gaseous MoF2Cl4, name: tetrachlorodifluoromolybdenum | ωB97M-V//ωB97X-D3(BJ) (remark: not checked against measurements) | vertical ionization potential 11.41 eV | ionization energy (adiabatic) 10.26 eV
methylated amorphous SiO2 (a model of SiOCH), with 2.8 Si-CH3 and 1.4 OH per nm², reaction O-H* + HfCp(NMe2)3 → O-Hf(NMe2)3* + CpH (HfCp(NMe2)3 = (cyclopentadienyl)tris(dimethylamido)hafnium), 1.45 nm² cell | rev-vdW-DF2//r2SCAN+rVV10 (remark: r2SCAN+rVV10 missed its lab check on barriers; one patch of a glass that a learned potential made; the slab may have a lower form) | activation barrier from the adsorbed state 1.11 eV | ΔE‡ relative to the separated reactants 0.19 eV
amorphous InGaZnO₄ with a low mass density of 4.75 g cm⁻³, Zn atom (bonded to 4 O; 3.30 Å from the defect) at interstitial H (charge -1; as H on metal; nearest metals In at 1.9 Å, In at 1.9 Å, Ga at 3.2 Å, Ga at 3.2 Å and Zn at 3.3 Å) | HSE06 on r2SCAN geometries (remark: such values missed their lab check; a learned potential made the glass; usually not the lowest form at this charge; includes a lasting rearrangement of the glass) | QCC C_Q for Zn-67 19.5 MHz
reaction Ni(Me-amd)* → Ni(CH3NC(CH3)NCH2)* + H* on Ni/Si-terminated NiSi(111), Me-amd: N,N'-dimethylacetamidinate | harmonic transition-state theory on rev-vdW-DF2 (remark: this method missed its lab check on barriers; the barrier may be too low, as DFT didn't follow the whole path) | log10 k_fwd (s⁻¹) at 200 °C 0.0 | log10 k_fwd (s⁻¹) at 300 °C 2.3 | log10 k_fwd (s⁻¹) at 400 °C 3.9 | lg(k_rev/s⁻¹) at 300 °C, site-normalised, unit coverages -1.4
an isolated pair of neutral Ar and Os atoms, lowest electronic state found, relative to the separate atoms | scalar-relativistic LDA (remark: not checked against measurements; lacks spin-orbit coupling, which matters here) | pair potential V(r) at r = 2.8 Å -0.035 eV | pair potential V(r) at r = 3 Å -0.066 eV | pair potential V(r) at r = 3.25 Å -0.076 eV
Si, divacancy, charge -1, spin 1/2, about Cs symmetry, nucleus: Si with 3 Si at 2.34 to 2.35 Å, with the most spin | HSE06 (remark: the ground state is unsure; may not be the lowest state of this charge; may be spin-contaminated; not the lowest state that a search found; the isotropic part lacks core polarization) | isotropic hyperfine interaction with the ²⁹Si nucleus -353 MHz | silicon-29 dipolar hyperfine coupling constant (A∥ − A_iso)/2 -44.4 MHz
gaseous Hf(NMe2)3(OEt), name: tris(dimethylamido)(ethoxo)hafnium | ωB97M-V//ωB97X-D3(BJ) | energy change on structural relaxation of the cation after vertical ionization -0.74 eV
hydroxylated MgO(111), with 13.1 bridging OH per nm², reaction O-H* + InMe3 → O-InMe2* + CH4 (first ligand exchange), computational cell spanning 0.91 nm^2 | transition-state theory on r2SCAN+rVV10 (remark: this method missed its lab check on barriers) | log10(k_f/s⁻¹) at 100 °C starting from the adsorbed pre-reaction complex 3.5 | log10(k_f/s⁻¹) at 200 °C starting from the adsorbed pre-reaction complex 5.5 | log10(k_f/s⁻¹) at 300 °C starting from the adsorbed pre-reaction complex 6.8 | log10(k_f/s⁻¹) at 400 °C starting from the adsorbed pre-reaction complex 7.7
gaseous Bi(SiH3)3⁺, doublet, cation of: tris(silyl)bismuth | ωB97X-D3(BJ) | distance from the bismuth centre to a ligand silicon atom 2.603 Å | smallest ∠(Si–Bi–Si) 114 deg | largest silicon–bismuth–silicon bond angle 115 deg
bcc-W(110)/B/bcc-W(110) with an interfacial B areal density of 7 nm⁻², stack order bottom → top, close-packed rows ∥ | PBEsol (remark: the same calculation in r2SCAN missed its lab check; an idealized interface; the parted faces rebuild) | smallest work of separation among the possible fracture planes 6.37 J m⁻²
amorphous Si₃N₄, surface groups: 4.3 NH₂/nm² + 4.3 NH/nm², reaction [C2H3O2]* + Hf(OiPr)4 → OiPr* + [C2H3O2]Hf(OiPr)3 (Hf(OiPr)4 = tetraisopropoxohafnium) at a full inhibitor layer of acetic acid (bound by AcOH + NH2* → C2H3O2* + NH3; 4.3 per nm²), less one molecule per cell,, 1.16 nm² periodic slab model | optB88-vdW//r2SCAN+rVV10 (remark: not checked against measurements; from a constrained structure, not a true saddle; its edge-sharing tetrahedra may be unusually reactive; one patch of a glass that a learned potential made; the slab has a lower form) | ΔE‡ relative to the separated reactants 0.31 eV
amorphous Al2O3 on amorphous Si3N4, N atom (bonded to 4 Si at 1.82 to 1.94 Å; 4.4 Å into the amorphous Si3N4 from the interface) in a stack | r2SCAN ΔSCF on HSE06 geometries (remark: atoms' shifts narrowly missed their lab check; one small model of the interface) | N 1s XPS peak shift towards higher binding energy from the average position inside the amorphous Si₃N₄ 0.76 eV
bare NiAl (110) substrate, N atom (bonded to 2 Ni and 3 Al of the surface) of reacted NF3 (split into N (on Al and Ni) and 3 × F (on Al)), surface coverage 1.08 nm⁻² | PBEsol ΔSCF on r2SCAN+rVV10 geometries (remark: its lab check passed, but had no case like this; other products may be lower) | Fermi-referenced N 1s XPS binding energy calibrated to a single measured peak 396.82 eV
Pt (Fm-3m), O migration by the interstitial mechanism, under 1 bar of O2, as if the solution stayed dilute and no compound formed | r2SCAN+rVV10 + harmonic transition-state theory on rescaled r2SCAN geometries and vibrations (remark: the same calculation in r2SCAN missed its lab check on diffusivities; run without spin, though r2SCAN would give the crystal moments) | log10 permeability in atoms/(m·s) at 100 °C -23.8 | log10 permeability in atoms/(m·s) at 400 °C -5.0 | log10 permeability in atoms/(m·s) at 800 °C 3.8
the first transition state in the aqueous cleavage of the Si-C bond of Si(CH2SiH3)(OH)2-CH2SiH3 (a cluster model of SiC or SiCO) by HF, 3 further explicit waters, etchant at 1 mol/L, dissociative path; at this point: Si-C breaks and H transfer | B3LYP-D4/C-PCM | Si–C(leaving group) distance 1.958 Å | magnitude of the imaginary vibrational frequency 884 cm-1
amorphous-phase TiB₂, non-spin-polarized DFT | r²SCAN (remark: not checked against measurements; a learned potential made the glass; rough, from one cell) | bulk modulus 210 GPa